Simulation summary

We ran hybrid DFT (HSE06) on F(i) in monoclinic InGaZnO4 (indium gallium zinc oxide) (#10) (ordered cations, spin moment of 3 μB in the +2 charge state and 2 μB in the +1 charge state, with the +1 state in a metastable geometry) (remark: the same atoms are lower as another defect; such energies were too low in their lab check) and found that its classical (Franck-Condon) emission energy for radiative electron capture at charge +2 is 1.66 eV and its vertical excitation energy from the VBM to the defect level, initial charge state +2 is 1.36 eV.
When a loss peak (mostly the Si-H stretch of SiH bonded to three Si) in the infrared difference spectrum (after less before, reacting groups only, field normal to the surface, 20 cm-1 line width) of the step Si-H* + SiMe3Cl → Si-SiMe3* + HCl on (2×1)-reconstructed Si(100) surface with each dimer atom capped by a single H (1.2 nm² supercell) is calculated with r2SCAN+rVV10 (remark: the product may have lower forms), the ν̃_harm is 2157 cm⁻¹.
When RuOF2(a) → RuF2(a) + O(a) on the Ru(0001) facet is calculated with harmonic transition-state theory on rev-vdW-DF2 (remark: this method missed its lab check on barriers; further bonds break past the saddle), the 200 °C forward rate constant, log10(k/s⁻¹) is 9.5, the 300 °C forward rate constant, log10(k/s⁻¹) is 10.2, the 400 °C forward rate constant, log10(k/s⁻¹) is 10.6, the log10 of the reverse rate coefficient in s⁻¹ per surface site at 300 °C, for unit coverages of the reacting species is 4.9 and the log10 of the reaction probability per gas-surface collision at 300 °C is 0.0.
We ran r2SCAN+rVV10 on the band of the rock of CH3 bonded to N (the 2nd highest in wavenumber of 3 such; 2 modes per cell) at the reacting site before the step O-Hf(C5H5)(NMe2)2* → O-HfH(C5H5)(NMe2)* + MeN=CH2 (earlier: HfCp(NMe2)3 binds at O-H and loses NMe2 as HNMe2) on α-cristobalite SiO2(101) with 4.9 single silanols per nm² (1.6 nm² cell) and found that its proportion of the band due to the named motion is 76 %.
When gaseous VH3 (name: vanadium trihydride) is calculated with ωB97M-V without VV10//ωB97X-D3(BJ) (remark: not checked against measurements), the mean static electronic polarizability volume α′ is 6.21 Å^3.
When the reaction Al(CH3)3* → Al(CH3)2* + CH3* on Al-terminated γ-TiAl(110) is calculated with r2SCAN+rVV10//rev-vdW-DF2 (remark: this method puts whole depositions too far uphill; the slab's lower magnetic state isn't used), the ΔE_r (each adsorbed species calculated separately) is 0.27 eV.
When the surface reaction C2H5(ads) + O(ads) → C2H4(ads) + OH(ads) on Mo(321) is calculated with harmonic transition-state theory on RPBE//rev-vdW-DF2, the 200 °C forward rate constant per site at unit coverages, log10(k/s⁻¹) is -2.9, the 300 °C forward rate constant per site at unit coverages, log10(k/s⁻¹) is -0.1, the 400 °C forward rate constant per site at unit coverages, log10(k/s⁻¹) is 1.8 and the log10 of the reverse rate coefficient in s⁻¹ per surface site at 300 °C, for unit coverages of the reacting species is 5.9.
We ran transition-state theory on HSE06-D3(BJ)//r2SCAN+rVV10 on the reaction [C4H11O3P]* + Ru(tmm)(CO)3 → [C4H11O3P]Ru(tmm)(CO)2* + CO (Ru(tmm)(CO)3 = tricarbonyl(trimethylenemethane)ruthenium) at a full inhibitor layer of butylphosphonic acid (bound by BuPO3H2 + OH* → PC4H10O3* + H2O; 3.3 per nm²) on a-HfO2 (6.7 OH/nm²) (10 Pa gas pressure, 1.19 nm² cell) (remark: not checked against measurements; one patch of a glass that a learned potential made; with estimated vibrations) and found that its k_B T² d ln k/dT for the reaction from the adsorbed state at 250 °C is 2.34 eV, its common logarithm of the forward reaction rate coefficient (per second, from the adsorbed state) at 250 °C is -9.4, its decadic logarithm of the reverse reaction rate constant, k in s⁻¹, at 250 °C is 8.4, its Arrhenius-form activation energy for release of the gaseous product from the surface at 250 °C is 0.10 eV, its log10 of the desorption rate constant of the gaseous product in s⁻¹ at 250 °C is 12.9 and its log10 of the probability of reaction per gas-surface collision at 250 °C is -22.1.
When the polar dissociation of an isolated CH2(SiH3)2 molecule by electron impact to isomerized SiH3CH2SiH2⁺ and H⁻ (parent molecule: 1,3-disilapropane) is calculated with r2SCAN-D4//ωB97X-D3(BJ) (remark: not checked against measurements), the thermodynamic threshold energy at 0 K is 9.73 eV.
We ran binary-encounter-Bethe (BEB) theory on Hartree-Fock orbitals with an ωB97M-V threshold on gaseous Mo(NtBu)2 (name: bis(tert-butylimido)molybdenum) (remark: not checked against measurements; Hartree-Fock's electronic state may differ from DFT's; a ground state's spin is unsure) and found that its Maxwellian EII rate coefficient at kT_e = 2 eV is 1.2e-15 m³/s, its Maxwellian EII rate coefficient at kT_e = 3 eV is 7.2e-15 m³/s, its Maxwellian EII rate coefficient at kT_e = 5 eV is 4.1e-14 m³/s and its Maxwellian EII rate coefficient at kT_e = 10 eV is 2e-13 m³/s.
When electron-impact cracking of MoCl(CO)3 gas to Mo(CO)3⁺ + Cl + 2e⁻ is calculated with r2SCAN-D4//ωB97X-D3(BJ) (remark: not checked against measurements), the thermodynamic threshold energy at 0 K is 11.87 eV.
When the reaction N-H* + HfCp(NMe2)3 → N-Hf(C5H5)(NMe2)2* + HNMe2 (HfCp(NMe2)3 = (cyclopentadienyl)tris(dimethylamido)hafnium) at a full inhibitor layer of pivalic acid (bound by tBuCOOH + NH2* → C5H9O2* + NH3; 3.4 per nm²), less one molecule per cell, on amorphous Si3N4 with 4.3 NH2 and 4.3 NH per nm² (1.16 nm² cell, gas at 10 Pa) is calculated with transition-state theory on HSE06-D3(BJ)//r2SCAN+rVV10 (remark: not checked against measurements; from a constrained structure, not a true saddle; its edge-sharing tetrahedra may be unusually reactive; one patch of a glass that a learned potential made; the final products' energy is unknown; the slab has a lower form; with estimated vibrations), the log10 of net reaction events per site per second at 150 °C, disregarding competing reactions is -41.7, the log10 of net reaction events per site per second at 250 °C, disregarding competing reactions is -34.5 and the log10 of net reaction events per site per second at 350 °C, disregarding competing reactions is -29.7.
When gaseous P(iPr)Cl2⁻ (doublet, anion of: dichloro(isopropyl)phosphine) is calculated with ωB97X-D3(BJ), the vibrational zero-point energy is 2.628 eV.
When a free pair of neutral iridium and bismuth atoms (lowest electronic state found, relative to the separated-atom limit) is calculated with scalar-relativistic PBE0 (remark: not checked against measurements; lacks spin-orbit coupling, which matters here), the interaction energy at a separation of 2 Å is 0.520 eV, the interaction energy at a separation of 2.2 Å is -1.916 eV and the interaction energy at a separation of 2.4 Å is -2.478 eV.
When disorder due to antisite defects in cubic Al2Y (#227) (LRO parameter 0.76, ordered = 1, random = 0) is calculated with r2SCAN on PBEsol geometries, the approx. Y share of PDOS(E_F) is 82 % and the approx. Al share of PDOS(E_F) is 18 %.
We ran PBE0-D3(BJ)//ωB97X-D3(BJ) on the gas-phase dissociative ionization e⁻ + CH2NMe2 → MeN=CH2 + CH3⁺ + 2 e⁻ (parent molecule: dimethylaminomethyl radical) (remark: not checked against measurements) and found that its thermodynamic threshold energy at 0 K is 11.00 eV.
When an H atom (neighbours Zn at 1.85 Å (which has 5 O), Zn at 1.86 Å (4 O); nearest O at 2.57 and 2.58 Å) with the most spin in its sphere at interstitial H (charge 0; as H on metal; nearest metals Zn at 1.9 Å, Zn at 1.9 Å, In at 2.8 Å, In at 3.0 Å and Ga at 3.2 Å) in amorphous In-Ga-Zn oxide (In:Ga:Zn = 2:3:1) is calculated with LAK on r2SCAN geometries (remark: a learned potential made the glass; this form is never the stable one in HSE06), the isotropic ¹H HFCC is 727 MHz, the ¹H hyperfine coupling tensor principal component (smallest in magnitude) is 725 MHz, the ¹H hyperfine coupling tensor principal component (intermediate in magnitude) is 725 MHz and the principal ¹H hyperfine coupling constant of greatest magnitude is 729 MHz.
We ran RPBE//rev-vdW-DF2 on the reaction W(CO)6(g) + 2 SiH4(g) → WSi2(s) + 6 CO(g) + 4 H2(g), per W(CO)6 consumed (remark: this method missed its lab check, putting depositions too far uphill) and found that its ΔE_elec of reaction is 3.49 eV, its free energy change of the reaction at 200 °C, 1 bar of each gas is -1.28 eV, its free energy change of the reaction at 300 °C, 1 bar of each gas is -2.17 eV and its free energy change of the reaction at 400 °C, 1 bar of each gas is -3.07 eV.
We ran DFT (r2SCAN) on vacancy-trapped fluorine in cubic Ta (tantalum metal) (#229) (nearest neighbors of F: 5 Ta) and found that its lowest of the three local vibrational mode energies of F (host atoms fixed) is 26 meV, its intermediate ħω of the three localized F modes in a rigid host lattice is 26 meV and its highest of the three localised-mode energies of fluorine (frozen host) is 40 meV.
When titanium-doped tetragonal-phase HfO2 (P42/nmc), doping level 12.5% of cation sites (zero stress, one Hf28Ti4O64 special quasirandom structure (SQS)) is calculated with DFT (PBEsol) (remark: the same calculation in r2SCAN+rVV10 missed its lab check; the tetragonal cell is distorted, and is tetragonal only on average; the cell is held, and may deform if free; linear only in small fields), the tr(ε^S)/3 (static, relative) is 48.9, the lowest eigenvalue of the clamped static dielectric tensor is 20.1, the second-largest principal static permittivity at constant strain is 46.1 and the highest principal component of the static clamped-strain permittivity is 80.4.
We ran LAK on r2SCAN geometries on an H atom (neighbours In at 1.85 Å (which has 4 O), In at 2.04 Å (5 O); nearest O at 2.71 and 2.75 Å) at an O vacancy holding two H (charge 0; as two H on metals; the missing O was bonded to 2 In, 1 Ga and 1 Zn; nearest metals In at 2.1 Å, In at 2.1 Å, Ga at 2.3 Å, Zn at 2.8 Å and Ga at 3.3 Å) in amorphous In-Ga-Zn-O (In:Ga:Zn = 3:1:2) (remark: such values missed their lab check, which had only other elements; a learned potential made the glass; includes a lasting rearrangement of the glass) and found that its ²H C_Q is 0.059 MHz and its EFG tensor asymmetry is 0.19.
We ran transition-state theory on optB88-vdW//r2SCAN+rVV10 on MoCl5 adsorbed on a full inhibitor layer of acetylacetone (enol) (bound by Hacac → C5H7O2* + ½ H2; 2.4 per nm²), less one molecule per cell, on bare Pt(111) (1.67 nm² cell, gas at 10 Pa) (remark: not checked against measurements; its electronic state is in doubt; with estimated vibrations) and found that its common logarithm of the fraction of sites occupied by the intact molecule at equilibrium at 400 °C, disregarding reactions is 0.0.
We ran r2SCAN+rVV10 on a gain peak (mostly the Si-H stretch of SiH bonded to three C) in the infrared difference spectrum (after less before, reacting groups only, field normal to the surface, 20 cm-1 line width) of the step Si-H* + SiMe3(NMe2) → Si-SiMe3* + HNMe2 on 4H-SiC(0001) surface with each topmost Si atom terminated by one H (1.0 nm² supercell) (remark: the product may have lower forms) and found that its ν̃_harm is 2289 cm⁻¹.
When SiCl3OH on a tetragonal MoSi2(110) surface terminated by both Mo and Si atoms is calculated with rev-vdW-DF2 (remark: this method missed its lab check on binding energies), the free energy of adsorption with harmonic vibrational contributions at 200 °C and 10 Pa is -0.44 eV, the free energy of adsorption with harmonic vibrational contributions at 300 °C and 10 Pa is -0.18 eV and the free energy of adsorption with harmonic vibrational contributions at 400 °C and 10 Pa is 0.08 eV.
When one HF molecule in H-free a-SiO_xC_y with 9 at.% C (cell composition Si42C10O64) (single-cell bottleneck in a ring containing 9 silicon and 9 oxygen atoms, center-to-nearest-atom distance 2.42 Å in the pristine glass, closest approach 1.57 Å between H and O, evaluated at the transition state) is calculated with r2SCAN+rVV10 (remark: the glass is a bond-switching model; for the intact gas, which may also react with the glass), the highest harmonic normal-mode frequency of the gas species with the glass network fixed is 3570 cm⁻¹, the ω_harm of the guest (2nd highest mode, fixed host) is 750 cm⁻¹, the 3rd highest harmonic eigenfrequency of the guest with the glass immobilised is 600 cm⁻¹, the harmonic wavenumber ν̃ of the 4th highest guest mode in a rigid glass matrix is 260 cm⁻¹ and the harmonic wavenumber ν̃ of the 5th highest guest mode in a rigid glass matrix is 110 cm⁻¹.
We ran r2SCAN + spin-orbit coupling + Boltzmann transport with a constant relaxation time on orthorhombic HfBi2 (#58) (crystal structure from r2SCAN, cell edges c, a, b in order of increasing length) (remark: the same calculation in r2SCAN missed its lab check on Hall coefficients for a constant mean free path; without dispersion, so weakly bound layers or chains may lie too far apart; the mean Hall coefficient's sign depends on the scattering that is assumed; so anisotropic that a polycrystal's value can lie far from the mean) and found that its ordinary R_H (B ∥ a, B → 0, 295 K) is 3.55 ×10⁻¹⁰ m³/C, its normal Hall coefficient at 295 K (low field along b, negative for n-type conduction) is -29.7 ×10⁻¹⁰ m³/C, its initial slope dρ_H/dB of the ordinary Hall resistivity at 295 K for B ∥ c (negative if electron-like) is -46.8 ×10⁻¹⁰ m³/C and its direction-averaged initial slope dρ_H/dB of the ordinary Hall resistivity at 295 K (negative if electron-like) is -24.3 ×10⁻¹⁰ m³/C.
We ran r2SCAN + transition-state theory with r2SCAN vibrations on the Zr adatom on Al-terminated D023 Al3Zr(112) (ideal cut, lowest-energy termination) (remark: this method missed its lab check on pure metals' adatoms; a lower path may exist; may include the magnetism of the slab's underside; uses lower magnetic states in which it wasn't relaxed) and found that its log10 of the defect diffusivity perpendicular to [-110] in cm²/s at 300 °C is -17.6, its log10 of the surface mass-transport diffusivity δD (cm³/s) at 100 °C across [-110], stoichiometric crystal is -58.5, its log10 of the surface mass-transport diffusivity δD (cm³/s) at 300 °C across [-110], stoichiometric crystal is -40.9 and its log10 of the surface mass-transport diffusivity δD (cm³/s) at 400 °C across [-110], stoichiometric crystal is -36.0.
We ran hybrid DFT (HSE06) on interstitial Rh in wurtzite GaN (P63mc) (net spin 0 μB at charge +3 and 1 μB at charge +2) (remark: such barriers missed their lab check, and real ones can be far lower) and found that its Marcus electron-capture barrier, q = +3 is 0.61 eV, its classical hole-capture energy barrier from the crossing of the configuration-coordinate curves, initial charge +2 is 0.01 eV and its non-radiative hole-capture barrier by Marcus theory, starting from charge state +2 is 0.01 eV.
When atomic Ni adsorbed on Al/Ni-terminated NiAl(110) precovered with 6.4 O per nm² (0.94 nm² surface supercell) is calculated with rev-vdW-DF2 (remark: the search may have missed a lower arrangement of the layer), the closest Ni(ads)–Al(surf) contact is 2.32 Å and the minimum Ni(ads)-Ni(surf) bond distance is 2.37 Å.
When an O atom (bonded to 2 In, 1 Ga and 1 Zn at 1.88 to 2.35 Å) in amorphous In-Ga-Zn-O (In:Ga:Zn = 4:1:1) (quenched sample no. 3, free of defects) is calculated with HSE06 on r2SCAN geometries (remark: such values missed their lab check; a learned potential made the glass), the oxygen-17 quadrupolar coupling C_Q is 4.89 MHz.
We ran r2SCAN-D4/SMD//B3LYP-D4 on the aqueous cleavage of the Si-N bond of Si(OH)3-NHSiH3 (a cluster model of silicon nitride) by water (helped by F⁻) (3 further explicit waters, etchant at 1 mol/L, direct path with no adduct) (remark: this method missed its lab check; ωB97M-V's Si-N barriers are far below those from measured etch rates) and found that its Gibbs energy of activation at 25 °C taken as the largest increase from the reactants or any preceding minimum is 67.1 kJ mol⁻¹ and its log10 of the per-bond transition state theory rate in s⁻¹ at 25 °C in 1 M etchant is 1.0.
When a C atom (bonded to H and 2 C, and to O of the surface) of intact adsorbed aniline on Ir(111) surface with a 1/4 ML (2×2) oxygen overlayer in fcc hollow sites (adsorbed at an areal density of 0.98/nm²) is calculated with RPBE ΔSCF on r2SCAN+rVV10 geometries (remark: its lab check passed, but had no case like this; a bond of the surface opens), the C 1s binding energy (referenced to the Fermi level, calibrated to one measured line) is 285.65 eV.